Computed values

In-Ga-Zn oxide (amorphous, 4:1:1 metal atomic ratio), O atom (bonded to 4 In at 2.13 to 2.40 Å), defect-free quenched configuration #6; r2SCAN with semicore states (remark: such values missed their lab check; a learned potential made the glass); ¹⁷O quadrupolar coupling constant C_Q: -1.72 MHz
amorphous In-Ga-Zn oxide (In:Ga:Zn = 1:4:1), O atom (bonded to 3 Ga and 1 Zn; to 3 Ga without the defect; 3.30 Å from the defect) at interstitial H (charge +1; as a hydroxyl; nearest metals Ga at 2.4 Å, Zn at 2.5 Å, Ga at 3.1 Å, Ga at 3.2 Å and Ga at 3.3 Å); HSE06 on r2SCAN geometries (remark: such values missed their lab check; a learned potential made the glass; includes a lasting rearrangement of the glass); ¹⁷O quadrupolar coupling constant C_Q: 3.89 MHz
amorphous In-Ga-Zn oxide (In:Ga:Zn = 1:3:2), O atom (bonded to 1 In, 1 Ga and 1 Zn; 3.08 Å from the defect) at an O vacancy (charge +2; the missing O was bonded to 2 In and 1 Ga; nearest metals In at 2.2 Å, Ga at 2.8 Å, In at 3.0 Å, Zn at 3.2 Å and Ga at 3.3 Å); LAK on r2SCAN geometries (remark: such values missed their lab check; a learned potential made the glass); ¹⁷O quadrupolar coupling constant C_Q: 3.05 MHz
In-Ga-Zn oxide (amorphous, 1:2:1 metal atomic ratio), O atom (bonded to 3 In and 1 Zn; 3.31 Å from the defect) at an O vacancy holding one H (charge +1; as H on metal; the missing O was bonded to 1 In and 2 Zn; nearest metals Zn at 1.9 Å, In at 1.9 Å, Zn at 1.9 Å, Ga at 3.5 Å and Ga at 3.7 Å); r²SCAN (remark: such values missed their lab check; a learned potential made the glass; includes a lasting rearrangement of the glass); ¹⁷O quadrupolar coupling constant C_Q: 2.05 MHz; electric field gradient asymmetry parameter: 0.72
In-Ga-Zn oxide (amorphous, 1:1:2 metal atomic ratio), O atom (neighbours Ga at 1.91 Å (which has 4 O), Ga at 1.98 Å (4 O), In at 2.19 Å (5 O), In at 2.26 Å (6 O); 2.0 Å from the defect) at an O vacancy (charge +2; the missing O was bonded to 1 In and 2 Ga; nearest metals Ga at 1.8 Å, In at 2.4 Å, Ga at 2.7 Å, Ga at 3.2 Å and In at 3.6 Å); HSE06 on r2SCAN geometries (remark: such values missed their lab check; a learned potential made the glass); ¹⁷O quadrupolar coupling constant C_Q: -2.15 MHz; electric field gradient asymmetry parameter: 0.65
amorphous Ga-Zn oxide (Ga:Zn = 1:1), O atom (bonded to 2 Ga and 1 Zn at 1.80 to 1.98 Å), defect-free, quenched sample 4; LAK on r2SCAN geometries (remark: such values missed their lab check; a learned potential made the glass); ¹⁷O quadrupolar coupling constant C_Q: 4.14 MHz
amorphous In-Ga-O with In:Ga = 1:5, O atom (bonded to 3 Ga; 3.59 Å from the defect) at interstitial H (charge +1; as a hydroxyl; nearest metals Ga at 2.3 Å, Ga at 2.5 Å, In at 2.5 Å, Ga at 2.6 Å and Ga at 3.0 Å); HSE06 on r2SCAN geometries (remark: such values missed their lab check; a learned potential made the glass); ¹⁷O quadrupolar coupling constant C_Q: 5.25 MHz
amorphous In-Zn-O with In:Zn = 2:1, O atom (bonded to 3 In and 1 Zn; 2.72 Å from the defect) at interstitial H (charge -1; as H on metal; nearest metals Zn at 1.9 Å, In at 2.0 Å, Zn at 2.1 Å, Zn at 2.8 Å and In at 3.3 Å); HSE06 on r2SCAN geometries (remark: such values missed their lab check; a learned potential made the glass; usually not the lowest form at this charge); ¹⁷O quadrupolar coupling constant C_Q: -2.38 MHz
amorphous Ga2O3, O atom (bonded to 3 Ga; 3.49 Å from the defect) at interstitial H (charge -1; as a hydroxyl; nearest metals Ga at 2.4 Å, Ga at 2.5 Å, Ga at 2.7 Å, Ga at 2.7 Å and Ga at 2.8 Å); r²SCAN (remark: such values missed their lab check; a learned potential made the glass; metals trap two of the electrons); ¹⁷O quadrupolar coupling constant C_Q: 4.56 MHz; electric field gradient asymmetry parameter: 0.75
In-Ga-Zn oxide (amorphous, 1:1:4 metal atomic ratio), O atom (bonded to 1 In and 2 Zn; 3.42 Å from the defect) at interstitial H (charge +1; as a hydroxyl; nearest metals Zn at 2.4 Å, Zn at 2.5 Å, Zn at 2.5 Å, Zn at 2.7 Å and In at 3.2 Å); LAK on r2SCAN geometries (remark: such values missed their lab check; a learned potential made the glass); ¹⁷O quadrupolar coupling constant C_Q: 4.75 MHz
In-Ga-Zn oxide (amorphous, 2:1:3 metal atomic ratio), O atom (bonded to 4 In; 3.09 Å from the defect) at an O vacancy (charge 0; the missing O was bonded to 3 In and 1 Zn; nearest metals In at 1.7 Å, Zn at 1.9 Å, In at 2.5 Å, In at 2.6 Å and In at 3.2 Å); HSE06 on r2SCAN geometries (remark: such values missed their lab check; a learned potential made the glass; includes a lasting rearrangement of the glass); ¹⁷O quadrupolar coupling constant C_Q: -1.45 MHz
amorphous InGaZnO4, O atom (bonded to 1 In, 2 Ga and 1 Zn; 3.38 Å from the defect) at an O vacancy with one H 4.1 Å away (charge -1; as H on metal; the missing O was bonded to 2 Ga and 1 Zn; the metals nearest to the vacant site are In at 2.0 Å, In at 2.1 Å, In at 2.4 Å, Ga at 2.8 Å and Ga at 3.5 Å); LAK on r2SCAN geometries (remark: such values missed their lab check; a learned potential made the glass; it may ionize in a larger cell; metals trap two of the electrons, and in HSE06 such forms are almost never as stable as charge +1); ¹⁷O quadrupolar coupling constant C_Q: -1.95 MHz
non-crystalline In₂O₃, O atom (bonded to 3 In; 2.85 Å from the defect) at interstitial H (charge -1; as a hydroxyl; nearest metals In at 2.5 Å, In at 2.6 Å, In at 2.7 Å, In at 2.8 Å and In at 2.9 Å); LAK on r2SCAN geometries (remark: such values missed their lab check; a learned potential made the glass; it may ionize in a larger cell; metals trap two of the electrons, and in HSE06 such forms are almost never as stable as charge +1; includes a lasting rearrangement of the glass; the sign means little, as η is near 1); ¹⁷O quadrupolar coupling constant C_Q: -4.16 MHz
amorphous In-Ga-Zn oxide (In:Ga:Zn = 2:3:1), O atom (bonded to 2 In and 1 Ga; 3.32 Å from the defect) at an O vacancy holding two H (charge +2; as one H on metal and a hydroxyl; the missing O was bonded to 1 In and 2 Ga; nearest metals Ga at 1.9 Å, In at 2.1 Å, Ga at 2.5 Å, In at 3.1 Å and Ga at 3.5 Å); HSE06 on r2SCAN geometries (remark: such values missed their lab check; a learned potential made the glass); ¹⁷O quadrupolar coupling constant C_Q: 5.61 MHz
amorphous Ga-Zn-O with Ga:Zn = 1:2, O atom (bonded to 5 Zn at 1.96 to 2.26 Å), defect-free quenched configuration #5; LAK on r2SCAN geometries (remark: such values missed their lab check; a learned potential made the glass); ¹⁷O quadrupolar coupling constant C_Q: -1.45 MHz
amorphous In-Ga-O with In:Ga = 1:1, O atom (bonded to 2 In and 2 Ga at 1.89 to 2.28 Å), defect-free quenched configuration #8; LAK on r2SCAN geometries (remark: such values missed their lab check; a learned potential made the glass); ¹⁷O quadrupolar coupling constant C_Q: -2.75 MHz
amorphous Ga-Zn-O with Ga:Zn = 2:1, O atom (bonded to 2 Ga and 1 Zn; 3.01 Å from the defect) at an O vacancy (charge +2; the missing O was bonded to 2 Ga and 1 Zn; nearest metals Zn at 1.9 Å, Ga at 1.9 Å, Ga at 3.0 Å, Zn at 3.3 Å and Ga at 3.5 Å); HSE06 on r2SCAN geometries (remark: such values missed their lab check; a learned potential made the glass); ¹⁷O quadrupolar coupling constant C_Q: 3.68 MHz
amorphous Ga-Zn-O with Ga:Zn = 1:5, O atom (bonded to 1 Ga and 3 Zn; 3.13 Å from the defect) at an O vacancy (charge +2; the missing O was bonded to 4 Zn; nearest metals Zn at 1.9 Å, Zn at 2.0 Å, Zn at 2.3 Å, Zn at 2.4 Å and Ga at 2.9 Å); LAK on r2SCAN geometries (remark: such values missed their lab check; a learned potential made the glass); ¹⁷O quadrupolar coupling constant C_Q: -2.00 MHz
amorphous In-Ga-O with In:Ga = 1:2, O atom (bonded to 2 In and 1 Ga; 3.06 Å from the defect) at an O vacancy (charge 0; the missing O was bonded to 3 Ga; nearest metals Ga at 1.6 Å, Ga at 1.7 Å, Ga at 2.3 Å, Ga at 2.9 Å and Ga at 3.1 Å); HSE06 on r2SCAN geometries (remark: such values missed their lab check; a learned potential made the glass); ¹⁷O quadrupolar coupling constant C_Q: 3.16 MHz
In-Ga-Zn oxide (amorphous, 3:2:1 metal atomic ratio), O atom (bonded to 2 In and 1 Ga; 3.32 Å from the defect) at an O vacancy holding one H (charge -1; as H on metal; the missing O was bonded to 1 In, 1 Ga and 2 Zn; nearest metals Ga at 1.8 Å, Zn at 2.1 Å, In at 2.4 Å, Zn at 2.7 Å and Ga at 3.2 Å); LAK on r2SCAN geometries (remark: such values missed their lab check; a learned potential made the glass; it may ionize in a larger cell; metals trap two of the electrons, and in HSE06 such forms are almost never as stable as charge +1); ¹⁷O quadrupolar coupling constant C_Q: 3.71 MHz
amorphous In-Zn-O with In:Zn = 1:3, O atom (bonded to 2 In and 2 Zn; 3.91 Å from the defect) at an O vacancy holding one H (charge -1; as H on metal; the missing O was bonded to 1 In and 3 Zn; nearest metals Zn at 1.5 Å, Zn at 1.9 Å, In at 2.2 Å, Zn at 2.7 Å and Zn at 2.9 Å); HSE06 on r2SCAN geometries (remark: such values missed their lab check; a learned potential made the glass; it may ionize in a larger cell; metals trap two of the electrons, and in HSE06 such forms are almost never as stable as charge +1); ¹⁷O quadrupolar coupling constant C_Q: -2.31 MHz
amorphous In-Zn-O with In:Zn = 1:2, O atom (bonded to 1 In and 4 Zn; 3.13 Å from the defect) at an O vacancy (charge 0; the missing O was bonded to 2 In and 2 Zn; nearest metals Zn at 1.7 Å, In at 2.1 Å, In at 2.1 Å, Zn at 2.7 Å and Zn at 3.3 Å); r²SCAN (remark: such values missed their lab check; a learned potential made the glass; it may ionize in a larger cell; the sign means little, as η is near 1); ¹⁷O quadrupolar coupling constant C_Q: -1.69 MHz; electric field gradient asymmetry parameter: 0.94
amorphous In-Zn oxide (In:Zn = 1:5), O atom (bonded to 1 In and 3 Zn; 2.61 Å from the defect) at interstitial H (charge +1; as a hydroxyl; nearest metals Zn at 2.4 Å, Zn at 2.4 Å, Zn at 2.5 Å, Zn at 2.8 Å and Zn at 2.8 Å); HSE06 on r2SCAN geometries (remark: such values missed their lab check; a learned potential made the glass); ¹⁷O quadrupolar coupling constant C_Q: -2.49 MHz
amorphous In-Ga-Zn oxide (In:Ga:Zn = 2:1:1), O atom (bonded to 1 In, 1 Ga and 1 Zn; to 2 In, 1 Ga and 1 Zn without the defect; 2.52 Å from the defect) at an O vacancy with one H 2.9 Å away (charge -1; as H on metal; the missing O was bonded to 2 In, 1 Ga and 1 Zn; the metals nearest to the vacant site are Ga at 1.6 Å, In at 1.9 Å, Zn at 2.3 Å, In at 2.3 Å and Zn at 3.0 Å); r²SCAN (remark: such values missed their lab check; a learned potential made the glass; it may ionize in a larger cell; metals trap two of the electrons, and in HSE06 such forms are almost never as stable as charge +1); ¹⁷O quadrupolar coupling constant C_Q: 5.79 MHz; electric field gradient asymmetry parameter: 0.46